Calculated properties

HSE06-D3(BJ)//r²SCAN+rVV10 with a ωB97M-V cluster correction gives the etch step (*O)2SiF2 + HF(g) + HF(g) → (*O)SiF3 + *OH + HF(g) (HF breaking the Si-O back bond, with a second HF as the proton's relay; once the site has reacted with 1 HF) on amorphous SiO2 surface with 4.1 fluorine atoms per square nanometer (at the Si that starts bonded to F at 1.56, F at 1.57, O at 1.60 and O at 1.60 Å, whose 1.60 Å bond breaks, 1.45 nm² cell) (remark: r2SCAN+rVV10 missed its lab check on barriers; a higher saddle may lie on the way; one patch of a glass that a learned potential made; one site of one small amorphous model; the surface is metastable, as it has a lower form) an E_act (adsorbed reactants → TS) of 0.98 eV, a relative TS energy (separated reactants = 0) of 0.24 eV and a reverse barrier from the adsorbed products of 1.23 eV.